Calculated properties

At the ωB97X-D3(BJ) level, the gas-phase protolysis HfI4 + (CH3)3CNH2 → Hf((CH3)3CNH)I3 + HI shows a S(TS) − S(separated reactants) at 298 K and 1 bar on the singlet spin surface of -167.5 J/(mol K) and a ZPVE term in the enthalpy barrier for the singlet channel with respect to infinitely separated reactants of -13.2 kJ/mol.

At the ωB97X-D3(BJ) level, the protolytic elimination of HF from RhF₆ + H₂O₂ to form Rh(OOH)F₅ in the gas phase shows an activation entropy at 298 K and 1 bar from separated reactants, quartet path of -117.0 J/(mol K) and a ZPE(TS) − ZPE(reactants), quartet path, reactants at infinite separation of -2.6 kJ/mol.

At the ωB97X-D3(BJ) level, the gas-phase protolysis InH2F + H2 → InH3 + HF shows a S(TS) − S(separated reactants) at 298 K and 1 bar on the singlet spin surface of -114.2 J/(mol K) and a ZPVE term in the enthalpy barrier for the singlet channel with respect to infinitely separated reactants of 9.7 kJ/mol.

According to ωB97X-D3(BJ), the protolytic ligand substitution of RhF₆(g) with CH₃CH(CH₃)OH(g) that produces Rh(CH₃CH(CH₃)O)F₅(g) and releases HF(g) has an activation entropy at 298 K and 1 bar from separated reactants, quartet path of -134.9 J/(mol K) and a ZPE(TS) − ZPE(reactants), quartet path, reactants at infinite separation of -6.6 kJ/mol.

According to ωB97X-D3(BJ), the gas-phase protolysis Si(CH3)2(N(CH3)2)(OH) + H2O → Si(CH3)(N(CH3)2)(OH)2 + CH4 has a S(TS) − S(separated reactants) at 298 K and 1 bar on the singlet spin surface of -179.0 J/(mol K) and a ZPVE term in the enthalpy barrier for the singlet channel with respect to infinitely separated reactants of 2.9 kJ/mol.

At the ωB97X-D3(BJ) level, the ligand-exchange pathway from TaH₂I₃ + AlH₃ to TaH₃I₂ + AlH₂I in the gas phase shows a S(TS) − S(separated reactants) at 298 K and 1 bar on the singlet spin surface of -159.0 J/(mol K) and a ZPVE term in the enthalpy barrier for the singlet channel with respect to infinitely separated reactants of 14.5 kJ/mol.

At the ωB97X-D3(BJ) level, the protolytic elimination of HCl from MoO₂(OH)Cl + H₂O to form MoO₂(OH)₂ in the gas phase shows a S(TS) − S(separated reactants) at 298 K and 1 bar on the singlet spin surface of -154.2 J/(mol K) and a ZPVE term in the enthalpy barrier for the singlet channel with respect to infinitely separated reactants of -4.6 kJ/mol.

According to PBE0-D3(BJ), the gas-phase reaction AlH2(iPr-amd) → AlH2(CH3) + CH3CH(CH3)NCNCH(CH3)CH3 (iPr-amd: N,N'-diisopropylacetamidinate) (remark: the same calculation in ωB97M-V missed its lab check on main-group barriers; the saddle lies below the separated products; a bond opens before this saddle, over an unknown barrier) has an activation entropy at 298 K and 1 bar (one step) of 10 J/(mol K).

According to ωB97X-D3(BJ), the gas-phase protolysis Hf(CH3O)2Cl2 + CH3OH → Hf(CH3O)3Cl + HCl has a S(TS) − S(separated reactants) at 298 K and 1 bar on the singlet spin surface of -162.7 J/(mol K) and a ZPVE term in the enthalpy barrier for the singlet channel with respect to infinitely separated reactants of -6.9 kJ/mol.

According to ωB97X-D3(BJ), the gas-phase oxidative addition RhH(PF3)3 + Si2H6 → RhH(SiH3)2(PF3)3 has a S(TS) − S(separated reactants) at 298 K and 1 bar on the singlet spin surface of -172.0 J/(mol K) and a ZPVE term in the enthalpy barrier for the singlet channel with respect to infinitely separated reactants of 5.9 kJ/mol.

According to ωB97X-D3(BJ), the protolytic elimination of HCl from SiCl₃I + HI to form SiCl₂I₂ in the gas phase has a S(TS) − S(separated reactants) at 298 K and 1 bar on the singlet spin surface of -139.2 J/(mol K) and a ZPVE term in the enthalpy barrier for the singlet channel with respect to infinitely separated reactants of -0.5 kJ/mol.

At the ωB97X-D3(BJ) level, the gas-phase silylation Pt(MeCp)(CH3)3 + SiHCl3 → Pt(SiCl3)(MeCp)(CH3)2 + CH4 shows a S(TS) − S(separated reactants) at 298 K and 1 bar on the singlet spin surface of -187.5 J/(mol K) and a ZPVE term in the enthalpy barrier for the singlet channel with respect to infinitely separated reactants of -0.4 kJ/mol.

According to ωB97X-D3(BJ), the gas-phase abstraction MoH2(EtCp)2 + OH → MoH2(cyclo[C(CHCH3)CHCHCHCH])(EtCp) + H2O has an activation entropy at 298 K and 1 bar relative to the separated reactants on the doublet surface of -143.8 J/(mol K) and a zero-point energy of the doublet transition state relative to the separated reactants of -3.8 kJ/mol.

At the ωB97X-D3(BJ) level, the gas-phase ligand exchange RuF5 + SiH3N(CH3)2 → Ru(N(CH3)2)F4 + SiH3F shows an activation entropy at 298 K and 1 bar from separated reactants, quartet path of -205.9 J/(mol K) and a ZPE(TS) − ZPE(reactants), quartet path, reactants at infinite separation of 10.5 kJ/mol.

According to ωB97X-D3(BJ), Ir(EtCp)(CO)2 + OH → Ir(cyclo[C(CH₂CH₂)CHCHCHCH])(CO)₂ + H₂O (gas-phase abstraction) has an activation entropy at 298 K and 1 bar relative to the separated reactants on the doublet surface of -147.9 J/(mol K) and a zero-point energy of the doublet transition state relative to the separated reactants of -5.8 kJ/mol.

At the ωB97X-D3(BJ) level, the gas-phase abstraction VOCl3 + CH3 → VOCl2 + CH3Cl shows an activation entropy at 298 K and 1 bar relative to the separated reactants on the doublet surface of -112.4 J/(mol K) and a zero-point energy of the doublet transition state relative to the separated reactants of 7.2 kJ/mol.